First-principles data

At the harmonic transition-state theory on r²SCAN+rVV10//rev-vdW-DF2 level, SiCl3* → SiCl2* + Cl* on Rh(111) (remark: the same calculation in rev-vdW-DF2 missed its lab check on barriers; the slab's lower magnetic state isn't used) shows a log10 of the forward rate constant in s⁻¹ (200 °C) of 11.6, a log10 of the forward rate constant in s⁻¹ (300 °C) of 11.7, a log10 of the forward rate constant in s⁻¹ (400 °C) of 11.8 and a log10 of the backward rate constant in s⁻¹ (300 °C, per site at unit coverages) of 4.6.

At the ωB97M-V/SMD//B3LYP-D4 level, the first transition state in the aqueous cleavage of the Si-N bond of Si(NHSiH3)3-NH2 (a cluster model of silicon nitride) by acid hydrolysis with H3O⁺ (3 further explicit waters, etchant at 1 mol/L, associative path; at this point: Si-O forms) shows a Si-N Wiberg bond order (bond to the leaving group) of 0.49, an intrinsic atomic orbital charge on the central Si of 1.73 e, an intrinsic atomic orbital charge on the leaving N of -0.76 e and a Si-O Wiberg bond order (forming bond) of 0.21.

According to rev-vdW-DF2, the reaction N2H4* → 2 NH2* on Mo(110) precovered with 7.1 F per nm² (1.12 nm² cell) (remark: not checked against measurements; the layer rearranges into a higher form than its reference, and a lower one may exist) has a reaction energy (each species adsorbed separately) of -2.07 eV.

According to HSE06 on r²SCAN+rVV10 geometries, rock salt-type GaN:Sc (37.5% of cations) (stress-free, one quasi-random Ga30Sc18N48 cell) (remark: not checked against measurements) has a highest filled level relative to the wurtzite phase's (aligned at the anions) of 0.68 eV and a lowest empty level relative to the wurtzite phase's (aligned at the anions) of -0.27 eV.

At the HSE06 on r²SCAN geometries level, a Zn atom (neighbours O at 1.93, 2.02, 2.03 and 2.32 Å; H at 1.82 Å; nearest metal Ga at 2.96 Å; 1.82 Å from the defect) at an O vacancy holding one H (charge 0; as H on metal; the missing O was bonded to 1 In, 1 Ga and 1 Zn; nearest metals Zn at 1.8 Å, Ga at 1.8 Å, In at 2.5 Å, Ga at 3.1 Å and Zn at 3.2 Å) in non-crystalline In–Ga–Zn oxide with [In]:[Ga]:[Zn] = 1:3:2 (remark: not checked against measurements; a learned potential made the glass; the isotropic part lacks core polarization; this form is never the stable one in HSE06) shows an isotropic ⁶⁷Zn hyperfine coupling of 28.1 MHz, a principal ⁶⁷Zn hyperfine value (smallest in size) of 26.2 MHz, a principal ⁶⁷Zn hyperfine value (middle in size) of 26.7 MHz and a principal ⁶⁷Zn hyperfine value (largest in size) of 31.6 MHz.

At the RPBE//rev-vdW-DF2 level, the surface reaction CH3NC(CH3)NCH_ads → CH3NC(CH3)N_ads + CH_ads on RuAl(100), Al termination shows an activation barrier from the adsorbed reactant of 0.91 eV.

According to r²SCAN+rVV10, a free-standing (100) slab of nonpolar orthorhombic (Pbcn) ZrO2 with 5 cation layers (indexed on a 5.0 × 5.6 × 5.2 Å cell, bare) (remark: not checked against measurements; the Pbcn crystal isn't quite a minimum; it may have no barrier to the lower form; only metastable) has a mean cation Bader charge in cation layer 1 (counted from the surface, mean of both faces) of 2.57 e, a mean cation Bader charge in cation layer 2 (counted from the surface, mean of both faces) of 2.67 e and a mean cation Bader charge in cation layer 3 (counted from the surface, mean of both faces) of 2.69 e.

According to rev-vdW-DF2, a pseudomorphically strained Ni thin film on an adsorbate-free MgO(100) substrate (remark: the same calculation in r2SCAN+rVV10 missed its lab check on wetting) has an energy per atom to add monolayer 1 from the unstrained bulk metal (negative if it wets) of 2.09 eV, an energy per atom to add monolayer 2 from the unstrained bulk metal of -0.21 eV, an energy per atom to add monolayer 3 from the unstrained bulk metal of 0.10 eV and a change in surface energy from the first monolayer, against the bulk metal of 3.81 J/m².

At the LDA on r²SCAN+rVV10 geometries level, the 5-cation-layer free-standing R3 HfO2(111) slab (indexed on a 5.1 × 5.1 × 5.1 Å cell, with 4 H2O taken up on each face per 44 Å² cell, faces named by its polarization as cut) (remark: not checked against measurements; the film left that phase as it relaxed, and what it became depends on the search) shows an excess energy per surface area (mean of both faces, relative to the crystal and free H2O at 0 K) of -0.932 J/m² and an energy relative to the bulk monoclinic (P21/c) phase and free H2O at 0 K of -73.3 meV per cation.

According to r²SCAN+rVV10 on rescaled rev-vdW-DF2 geometries, Cu in place of one Si atom 4.5 Å below the Si-terminated hexagonal MoSi2(10-11) surface (remark: the same calculation in rev-vdW-DF2 missed its lab check on pure metals) has a substitution energy (Cu taken from solid Cu, Si returned to solid Si) of 1.18 eV.

At the r²SCAN+rVV10//rev-vdW-DF2 level, atomic Ir adsorbed on Ir(211) (remark: the same calculation in rev-vdW-DF2 missed its lab check) shows a formation energy (against Ir(s)) of 0.51 eV.

At the r²SCAN+rVV10 level, a 4-layer stack of H-MoTe2 in AbA BaB AcA CaC stacking (sites lettered from the bottom, anions in capitals) shows a lattice constant (fixed at the lone layer's) of 3.536 Å.

At the LDA on r²SCAN geometries level, the (111) coherent twin boundary in GaP (space group F-43m) (a rotation twin, with 10×10²⁰ free holes per cm³) (remark: not checked against measurements) shows a fault energy of 16.7 mJ/m².

According to harmonic transition-state theory on rev-vdW-DF2, the SiClI3* → SiClI2* + I* step on the Ni-terminated δ-Ni2Si(100) slab (axes b < a < c) (remark: this method missed its lab check on barriers; a bond is so stretched that an adsorbate may be little more than its pieces; the saddle has no imaginary mode on a rigid slab; the barrier may be too low, as DFT didn't follow the whole path; the saddle is mainly another motion than the bond's breaking) has a log10 of the backward rate constant in s⁻¹ (300 °C, per site at unit coverages) of -6.9.

At the r²SCAN+rVV10 level, bis(tert-butylimido)bis(dimethylamido)molybdenum adsorbed on a full inhibitor layer of butylphosphonic acid (bound by BuPO3H2 → PC4H10O3* + ½ H2; 5.4 per nm²), less one molecule per cell, on W(110) (clean surface) (1.48 nm² cell) (remark: the reference layer relaxed to a lower form) shows a shortest distance from the molecule's H to an inhibitor's H of 2.19 Å, a height of the precursor's Mo above the undisturbed layer's top heavy atom of 3.6 Å and a net Bader charge of the adsorbed molecule of 0.02 e.

According to RPBE on r²SCAN geometries, tin in place of an titanium atom in amorphous TiSi (mean over sites) (remark: not checked against measurements; a learned potential made the glass) has a substitution energy (against bulk Sn and bulk Ti) of 1.85 eV.

According to LAK on r²SCAN geometries, an O atom (bonded to 2 In and 1 Ga; 2.82 Å from the defect) at an O vacancy (charge 0; the missing O was bonded to 2 In and 1 Ga; nearest metals Ga at 1.4 Å, In at 1.7 Å, In at 2.3 Å, Ga at 3.3 Å and Zn at 3.8 Å) in amorphous InGaZnO4 with a low mass density of 4.75 g cm⁻³ (remark: such values missed their lab check; a learned potential made the glass) has a quadrupole coupling C_Q of ¹⁷O of 4.63 MHz.

At the DD-r²SCAN level, a substitutional Ag impurity in C (space group Fd-3m) (in its lowest form at each charge) (remark: the spin is unsure) shows a lowest principal value of the elastic dipole (positive if it expands the crystal) (charge +1, Fermi level at the valence band top) of 29.7 eV, a middle principal value of the elastic dipole (positive if it expands the crystal) (charge +1, Fermi level at the valence band top) of 44.1 eV and a highest principal value of the elastic dipole (positive if it expands the crystal) (charge +1, Fermi level at the valence band top) of 44.1 eV.

According to ωB97M-V//ωB97X-D3(BJ), gaseous Ga(CF3) (name: (trifluoromethyl)gallium) has a Ga 4s share of the orbital emptied by vertical ionization of 25 %, a Ga 4p share of the orbital emptied by vertical ionization of 24 %, a F 2p share of the orbital emptied by vertical ionization of 18 %, a C 2p share of the orbital emptied by vertical ionization of 16 %, a C 2s share of the orbital emptied by vertical ionization of 10 % and a share of the orbital emptied by vertical ionization that lies outside the free atoms' occupied shells of 6 %.

At the ωB97X-D3(BJ) level, the transition state for MoO2Br2 + Si(NH2)(OSiH3)3 → MoO2(NH2)Br + SiBr(OSiH3)3 in the gas phase (singlet path; second reactant: a molecular model of an amino group on oxide; surface modeled: silicon oxynitride) (remark: another of the model's groups binds in the highest saddle, which may lie too low) shows a Si-Br distance (forming bond) of 2.46 Å and a Si-Br Mayer bond order (forming bond) of 0.68.

According to rev-vdW-DF2, atomic H adsorbed on N/Ti-terminated TiN(100) has a net Bader charge on the adsorbate of -0.50 e, a work function change on adsorption (one adsorbate per 1.07 nm²) of 0.52 eV and a highest harmonic wavenumber of the adsorbate of 1466 cm-1.

According to r²SCAN-D4//ωB97X-D3(BJ), the gas-phase dissociative electron attachment e⁻ + PtCl2 → PtCl + Cl⁻ (remark: not checked against measurements) has a thermochemical threshold energy at 0 K of 0.57 eV.

According to RPBE on rescaled r²SCAN geometries, cleavage through a sheet of Si on Cu sites in the (111) plane of Cu (space group Fm-3m) (4.52 Si per nm² or 1 per 4 primitive cells of the plane, neutral cell, cut between atomic planes 2.06 Å apart) (remark: not checked against measurements) has a change in the rigid work of separation per Si atom (from the pure crystal's) of -0.31 eV, a peak traction (in rigid separation, estimated at r2SCAN's peak opening) of 16.7 GPa and a relative change in the peak traction (from the pure crystal's, estimated at r2SCAN's peak opening) of -3.9 %.

According to DFT-PBEsol, a perovskite (SrTiO3)_8 cell with Sc occupying 1 and Ta occupying 1 of the Ti positions (lowest arrangement found, stress-free, space group P1, pseudocubic axes a ≤ b ≤ c, single domain at 0 K and fixed strain) (remark: the same calculation in r2SCAN+rVV10 missed its lab check; a very soft mode makes the permittivity uncertain along one axis; functionals give different space groups; the cell is polar, so this may be a frozen ferroelectric's response; omits the quantum motion that keeps real SrTiO3 non-polar) has a lowest principal static permittivity of 66.0, a middle principal static permittivity of 159 and a highest principal static permittivity of 256.